TiVO$_4$ (Pmn2$_1$, orthorhombic)
functional: DFT-PBE
remark: doubtful
minimum V–neighbor distance d$_{min}$: 1.778 angstrom